cubic Na3SbSe4 was studied in r2SCAN+rVV10, where its density equals 4.11 g/cm³, its ΔE vs. competing phases equals -5 meV per atom and its cohesive energy equals 3.00 eV atom⁻¹.
Within DFT-r2SCAN, NaCrVO6 (P3) is found to have a density of 3.49 g/cm³ and a cohesive energy of 4.97 eV atom⁻¹.
Within DFT-r2SCAN, tetragonal BaTiO3 (P4mm) is found to have a density of 5.97 g/cm³ and a cohesive energy of 6.46 eV atom⁻¹. Measurements on it find a density of 6.02 g/cm³ (perovskite).
Within r2SCAN+rVV10, KMgBO3 (C2/m, No. 12) is found to have a density of 2.35 g/cm³, a ΔE vs. competing phases of 72 meV per atom and a cohesive energy of 5.53 eV atom⁻¹. Experimentally, KMgBO3 (P213) has a density of 2.543 g/cm³ (powder, X-ray density, X-ray diffraction).
Within DFT-r2SCAN, CsAs4F13 (I-4) is found to have a density of 3.70 g/cm³, a ΔE vs. competing phases of -19 meV per atom and a cohesive energy of 3.71 eV atom⁻¹.
KN3 (Pa-3, No. 205) was studied in r2SCAN+rVV10, where its density equals 1.81 g/cm³ and its cohesive energy equals 4.03 eV atom⁻¹. As measured, KN3 (I4/mcm) has a density of 2.045 g/cm³.
LiPd2Sb (Fm-3m, No. 225) was studied in DFT-r2SCAN, where its density equals 8.96 g/cm³, its ΔE vs. competing phases equals -26 meV per atom, its cohesive energy equals 3.69 eV atom⁻¹ and its DOS at the Fermi level equals 0.39 per eV per atom.
Ca7Mg5Te4O24 (P-4, No. 81) was studied in DFT-r2SCAN, where its density equals 4.66 g/cm³, its ΔE vs. competing phases equals 26 meV per atom and its cohesive energy equals 5.01 eV atom⁻¹.
Within r2SCAN+rVV10, MnCl3 (C2/c, No. 15) is found to have a density of 3.16 g/cm³, a ΔE vs. competing phases of 71 meV per atom and a cohesive energy of 3.19 eV atom⁻¹.
Rb4ZrTe3Se (Pnma) was studied in DFT-r2SCAN, where its density equals 3.71 g/cm³, its ΔE vs. competing phases equals -4 meV per atom and its cohesive energy equals 3.34 eV atom⁻¹.
NaAlSn (P4/nmm, No. 129) was studied in DFT-r2SCAN, where its density equals 3.70 g/cm³, its ΔE vs. competing phases equals -4 meV per atom, its cohesive energy equals 2.82 eV atom⁻¹ and its DOS at the Fermi level equals 0.21 per eV per atom.
Tl3PbSe4 (Pm-3m, No. 221) was studied in DFT-r2SCAN, where its density equals 8.45 g/cm³, its cohesive energy equals 2.81 eV atom⁻¹ and its DOS at the Fermi level equals 0.53 per eV per atom.
Y4GaGe3 (Pmm2) was studied in DFT-r2SCAN, where its density equals 5.81 g/cm³, its ΔE vs. competing phases equals 10 meV per atom, its cohesive energy equals 4.81 eV atom⁻¹ and its DOS at the Fermi level equals 0.52 per eV per atom.
Within r2SCAN+rVV10, BaCu2Sb2 (P4/nmm, No. 129) is found to have a density of 7.27 g/cm³, a ΔE vs. competing phases of -15 meV per atom, a cohesive energy of 3.77 eV atom⁻¹ and a DOS at the Fermi level of 0.31 per eV per atom.
Within DFT (LDA), SrNi3Ge2 (P63/mmc, No. 194) is found to have a density of 7.20 g/cm³ and a DOS at the Fermi level of 0.45 per eV per atom.
ThCdGe (I4/mmm, No. 139) was studied in DFT-r2SCAN, where its density equals 9.44 g/cm³, its cohesive energy equals 4.17 eV atom⁻¹ and its DOS at the Fermi level equals 0.501 per eV per atom.
Within DFT-r2SCAN, Mg(OH)Cl (R3m, No. 160) is found to have a density of 2.48 g/cm³.
Within DFT-PBEsol, Y2NbRu2Os (P4/mmm, No. 123) is found to have a density of 10.28 g/cm³ and a DOS at the Fermi level of 0.38 per eV per atom.
ordered K0.25Na0.75S (P-6m2, No. 187) was studied in DFT-r2SCAN, where its density equals 1.99 g/cm³, its ΔE vs. competing phases equals 23 meV per atom and its cohesive energy equals 3.01 eV atom⁻¹.
Sr4NiPt (R-3m, No. 166) was studied in DFT-PBEsol, where its density equals 4.67 g/cm³ and its DOS at the Fermi level equals 0.36 per eV per atom.
Y2ScSi2 (P4/mbm, No. 127) was studied in DFT-r2SCAN, where its density equals 4.15 g/cm³, its ΔE vs. competing phases equals -3 meV per atom, its cohesive energy equals 5.15 eV atom⁻¹ and its DOS at the Fermi level equals 0.54 per eV per atom.
Within r2SCAN+rVV10, AuAlS2 (R-3m, No. 166) is found to have a density of 6.25 g/cm³, a ΔE vs. competing phases of -40 meV per atom and a cohesive energy of 4.28 eV atom⁻¹.
Within r2SCAN+rVV10, LiTi2N3 (Cmcm, No. 63) is found to have a density of 3.63 g/cm³ and a cohesive energy of 5.92 eV atom⁻¹.
Ir2Al3 (P-3m1, No. 164) was studied in DFT-r2SCAN, where its density equals 9.97 g/cm³ and its DOS at the Fermi level equals 0.551 per eV per atom.
Within r2SCAN+rVV10, MgCuSb (Pnma, No. 62) (no spin) is found to have a density of 6.01 g/cm³, a cohesive energy of 3.16 eV atom⁻¹ and a DOS at the Fermi level of 0.09 per eV per atom.
Within rev-vdW-DF2, CuAlCl4 (P-42c) is found to have a density of 2.70 g/cm³.
Lu(SeO3)F (P21/m, No. 11) was studied in DFT-r2SCAN, where its density equals 5.56 g/cm³, its ΔE vs. competing phases equals 2 meV per atom and its cohesive energy equals 5.25 eV atom⁻¹.
Within DFT-r2SCAN, Li4Pd3Ag (P-6m2) is found to have a density of 6.62 g/cm³, a ΔE vs. competing phases of 18 meV per atom, a cohesive energy of 3.02 eV atom⁻¹ and a DOS at the Fermi level of 0.24 per eV per atom.
YPd2Be3 (Cmmm, No. 65) was studied in DFT-r2SCAN, where its density equals 6.67 g/cm³, its ΔE vs. competing phases equals 15 meV per atom, its cohesive energy equals 4.51 eV atom⁻¹ and its DOS at the Fermi level equals 0.39 per eV per atom.
NaLaAu2Sb2 (P-6m2, No. 187) was studied in r2SCAN+rVV10, where its density equals 8.27 g/cm³, its cohesive energy equals 3.83 eV atom⁻¹ and its DOS at the Fermi level equals 0.296 per eV per atom.
YbSnAs (P4/nmm, No. 129) was studied in DFT-r2SCAN, where its density equals 7.85 g/cm³, its ΔE vs. competing phases equals 28 meV per atom, its cohesive energy equals 3.63 eV atom⁻¹ and its DOS at the Fermi level equals 0.84 per eV per atom.
Within DFT-r2SCAN, Ho2MgSi2 (P4/mbm, No. 127) is found to have a density of 6.41 g/cm³, a ΔE vs. competing phases of -51 meV per atom and a DOS at the Fermi level of 0.27 per eV per atom.